First-principles data

| Formula | Case | Theory | Remark | Result |
|---|---|---|---|---|
| distorted cubic TaN(100) without adsorbates | surface Ta atom (bonded to 5 N, and to O of the adsorbate; 0.6 Å below the adsorbate-free surface's top heavy atom; one of 2 alike) beside intact adsorbed CF3COOH, θ = 0.65 nm⁻² | PBEsol ΔSCF on r2SCAN+rVV10 geometries | its lab check passed, but had no case like this; the thin slab distorts; the surface is metastable, as it has a lower form; the slab is probably too thin, so it may be 0.4 eV off; its calibration, in a metal, may not carry over | Ta 4f7/2 binding energy (referenced to the Fermi level, calibrated to one measured line) 23.93 eV |
| bare Ta(110) | surface Ta atom (bonded to H and 10 Ta, and to C and Si of the adsorbate; 0.2 Å above the adsorbate-free surface's top heavy atom; one of 2 alike) beside reacted SiMe3Cl (split into C3H9Si (on Ta) and Cl (on Ta)), coverage 0.81 per nm² | r2SCAN ΔSCF on r2SCAN+rVV10 geometries | its lab check passed, but had no case like this; other products may be lower | Ta 4f7/2 binding energy (referenced to the Fermi level, calibrated to one measured line) 22.09 eV; XPS chemical shift of Ta 4f7/2 from the substrate component 0.52 eV; initial-state contribution to the Ta 4f7/2 core-level shift relative to the substrate peak 0.61 eV; core-hole screening contribution to the Ta 4f7/2 BE shift relative to the substrate signal -0.09 eV |